Compound & Symmetry & Functional & Polycrystalline longitudinal sound velocity [km/s] & Polycrystalline shear wave velocity v$_{s}$ [km/s] & Debye temperature (T$_{D}$) derived from the elastic tensor [K] \\
\hline
Ca$_{2}$Ga$_{4}$Si$_{5}$O$_{18}$ & #66 & r²SCAN, from the elastic constants & 7.61 & 3.78 & 508 \\
AgIn$_{2}$AsTe$_{2}$ & #119 & r²SCAN+rVV10, from the elastic constants & 3.50 & 1.69 & 177 \\
Ruddlesden-Popper Ba$_{2}$SnO$_{4}$ & #139 & r²SCAN, from the elastic constants & 5.29 & 2.91 & 379 \\
AlSiCN & #156 & r²SCAN, from the elastic constants & 11.47 & 6.97 & 1047 \\